{"formula": "platinum silicide", "case": "(101) surface slab, about 8 Å thick", "xc": "BEEF-vdW", "E_vac − EF [eV]": 4.90}
{"formula": "Ca4Al2N", "case": "(110) film, about 8 Å thick (on the ordered crystal's own axes), with Sr for the outermost Ca", "xc": "DFT-PBEsol", "E_vac − EF [eV]": 2.52}
{"formula": "Ba2PtCuZn6", "sg": "R-3m", "case": "(11-20) surface, 9.9 Å film", "xc": "DFT-PBEsol", "E_vac − EF [eV]": 3.50}
{"formula": "RhAl₃", "sg": "P6₃/mmc", "case": "(112̄0) face, 6.4 Å film", "xc": "r²SCAN+D3(BJ)", "E_vac − EF [eV]": 4.58}